DFT results

Within r2SCAN+U, MoBaSbO<sub>6</sub> [P312] (at 600 K) is found to have a lattice thermal conductivity of 1.9 W/(m K), an isotopically pure lattice thermal conductivity of 1.9 W/(m K), a lattice thermal conductivity in 100 nm grains of 1.7 W/(m K), a lattice thermal diffusivity of 0.76 mm²/s, an isochoric heat capacity of 2.45 MJ/(m³ K) and a heat capacity weighted anharmonic linewidth percent of frequency of 5.6.
Within DFT (r2SCAN), Pt<sub>3</sub>ZnO<sub>6</sub> [Cmmm] (at 600 K) is found to have a lattice thermal conductivity (a) of 9.3 W/(m K), a lattice thermal conductivity (b) of 7.5 W/(m K) and a lattice thermal conductivity (c) of 12 W/(m K).
Within DFT (r2SCAN), GaCuSr<sub>2</sub>O<sub>3</sub>S [P4/nmm] (at 300 K) is found to have a lattice thermal conductivity of 2.8 W/(m K), an isotopically pure lattice thermal conductivity of 2.8 W/(m K), a lattice thermal conductivity in 100 nm grains of 2.3 W/(m K), a lattice thermal diffusivity of 1.1 mm²/s, an isochoric heat capacity of 2.45 MJ/(m³ K) and a heat capacity weighted anharmonic linewidth percent of frequency of 5.1.
Within r2SCAN+rVV10, Ga<sub>7</sub>InSb<sub>8</sub> [F-43m] (at 600 K) is found to have a lattice thermal conductivity of 8.9 W/(m K), an isotopically pure lattice thermal conductivity of 9.0 W/(m K), a lattice thermal conductivity in 100 nm grains of 4.2 W/(m K), a lattice thermal diffusivity of 6.4 mm²/s, an isochoric heat capacity of 1.40 MJ/(m³ K) and a heat capacity weighted anharmonic linewidth percent of frequency of 1.4.
Zn<sub>2</sub>P<sub>2</sub>S<sub>6</sub> [C2/m] (at 300 K) was studied in r2SCAN+rVV10, where its lattice thermal conductivity equals 1.5 W/(m K), its isotopically pure lattice thermal conductivity equals 1.5 W/(m K), its lattice thermal conductivity in 100 nm grains equals 1.1 W/(m K), its lattice thermal diffusivity equals 0.84 mm²/s, its isochoric heat capacity equals 1.80 MJ/(m³ K) and its heat capacity weighted anharmonic linewidth percent of frequency equals 6.7.
Within DFT (r2SCAN), ScAuGe [F-43m] (at 300 K) is found to have a lattice thermal conductivity of 14 W/(m K), an isotopically pure lattice thermal conductivity of 14 W/(m K), a lattice thermal conductivity in 100 nm grains of 5.3 W/(m K), a lattice thermal diffusivity of 7.4 mm²/s, an isochoric heat capacity of 1.94 MJ/(m³ K) and a heat capacity weighted anharmonic linewidth percent of frequency of 0.94.
CdAg<sub>2</sub>SiTeS<sub>3</sub> [Cm] (at 300 K) was studied in DFT (r2SCAN), where its lattice thermal conductivity (a) equals 0.64 W/(m K), its lattice thermal conductivity (b) equals 0.61 W/(m K) and its lattice thermal conductivity (c) equals 0.58 W/(m K).
Within DFT (r2SCAN), IrBa<sub>2</sub>O<sub>4</sub> [I4<sub>1</sub>/acd] (at 300 K) (remark: metallic, and in good metals electrons carry most of the heat; the lattice part leaves out scattering by electrons, so may be too high) is found to have a lattice thermal conductivity of 2.7 W/(m K), an isotopically pure lattice thermal conductivity of 2.7 W/(m K), a lattice thermal conductivity in 100 nm grains of 2.2 W/(m K), a lattice thermal diffusivity of 1.2 mm²/s, an isochoric heat capacity of 2.31 MJ/(m³ K) and a heat capacity weighted anharmonic linewidth percent of frequency of 4.9.
Within DFT (r2SCAN), RhYCa<sub>3</sub>O<sub>6</sub> [R-3c] (at 300 K) is found to have a lattice thermal conductivity of 3.5 W/(m K), an isotopically pure lattice thermal conductivity of 3.5 W/(m K), a lattice thermal conductivity in 100 nm grains of 3.0 W/(m K), a lattice thermal diffusivity of 1.3 mm²/s, an isochoric heat capacity of 2.66 MJ/(m³ K) and a heat capacity weighted anharmonic linewidth percent of frequency of 2.7.
Within r2SCAN+rVV10, Al<sub>2</sub>BaSe<sub>4</sub> [Cccm] (at 300 K) is found to have a lattice thermal conductivity (a) of 4.3 W/(m K), a lattice thermal conductivity (b) of 2.0 W/(m K) and a lattice thermal conductivity (c) of 1.6 W/(m K).
Within r2SCAN+U, IrGaFeO<sub>6</sub> [P-31c] (at 300 K) is found to have a lattice thermal conductivity of 6.2 W/(m K), an isotopically pure lattice thermal conductivity of 6.2 W/(m K), a lattice thermal conductivity in 100 nm grains of 4.2 W/(m K), a lattice thermal diffusivity of 2.1 mm²/s, an isochoric heat capacity of 2.98 MJ/(m³ K) and a heat capacity weighted anharmonic linewidth percent of frequency of 1.8.
xenotime-type LuPO<sub>4</sub> (at 600 K) was studied in DFT (r2SCAN), where its lattice thermal conductivity equals 7.5 W/(m K), its isotopically pure lattice thermal conductivity equals 7.5 W/(m K), its lattice thermal conductivity in 100 nm grains equals 5.2 W/(m K), its lattice thermal diffusivity equals 2.4 mm²/s, its isochoric heat capacity equals 3.13 MJ/(m³ K) and its heat capacity weighted anharmonic linewidth percent of frequency equals 2.2.
ZnCd<sub>3</sub>Se<sub>4</sub> [P-43m] (at 300 K) was studied in r2SCAN+rVV10, where its lattice thermal conductivity equals 5.0 W/(m K), its isotopically pure lattice thermal conductivity equals 5.0 W/(m K), its lattice thermal conductivity in 100 nm grains equals 2.5 W/(m K), its lattice thermal diffusivity equals 3.3 mm²/s, its isochoric heat capacity equals 1.49 MJ/(m³ K) and its heat capacity weighted anharmonic linewidth percent of frequency equals 2.5.
Within r2SCAN+U+rVV10, CdI2-type NiO<sub>2</sub> (at 600 K) is found to have a lattice thermal conductivity of 120 W/(m K), an isotopically pure lattice thermal conductivity of 130 W/(m K), a lattice thermal conductivity in 100 nm grains of 66 W/(m K), a lattice thermal diffusivity of 31 mm²/s, an isochoric heat capacity of 3.81 MJ/(m³ K) and a heat capacity weighted anharmonic linewidth percent of frequency of 0.47.
GaF3 [R-3c] (at 600 K) was studied in DFT (r2SCAN), where its lattice thermal conductivity equals 5.6 W/(m K), its isotopically pure lattice thermal conductivity equals 5.6 W/(m K), its lattice thermal conductivity in 100 nm grains equals 4.7 W/(m K), its lattice thermal diffusivity equals 1.7 mm²/s, its isochoric heat capacity equals 3.39 MJ/(m³ K) and its heat capacity weighted anharmonic linewidth percent of frequency equals 4.4.
ScAsO<sub>4</sub> [Cmcm] (at 300 K) was studied in DFT (r2SCAN), where its lattice thermal conductivity (a) equals 13 W/(m K), its lattice thermal conductivity (b) equals 7.7 W/(m K) and its lattice thermal conductivity (c) equals 12 W/(m K).